First-principles data

compound & symmetry & case & method & remark & result \\
\hline
tetragonal CsNb2O7Tl & P4/mmm, #123 & - & DFT-PBEsol & - & density 6.229 g/cm³; mean distance to the nearest neighbour 2.109 Å; lattice constant a 3.844 Å; lattice constant c 11.46 Å; mean distance from the Tl site to its 12 nearest neighbours 2.720 Å \\
orthorhombic tridymite (silica) & C2221, #20 & [010] axis strained by +2%, remaining dimensions unchanged & Tersoff (force field) & - & energy relative to the unstrained cell 2.639 meV/atom; uniaxial stress, positive in tension 2.646 GPa \\
CoPdCu & P-3m1 & +1.5% biaxial strain in the (0001) plane & DFT-PBEsol & doubtful & mean in-plane stress, positive in tension 4.968 GPa \\
monoclinic N4TaTi2Zr & C2/m, #12 & - & DFT-PBEsol & - & volume 10.2 Å³ per atom \\
Pt3PdSi4 & Pm & +1.5% biaxial strain in the (010) plane & DFT-PBE & - & volume 15.6 Å³ per atom \\
tetragonal HfO7SnSr3 & I4mm, #107 & - & SevenNet-l3i5 (machine-learned potential) & without LO-TO splitting & top optical phonon 691 cm⁻¹ \\
monoclinic Se2Te2Ti5 & C2/m, #12 & - & DFT-PBEsol & - & volume 18.9 Å³ per atom \\
rhombohedral Al2AsN & R3m, #160 & - & DFT (LDA) & - & density of states within about 0.2 eV of the Fermi level 0.183 states/eV per atom; mean Fermi velocity 4.960 10⁵ m/s \\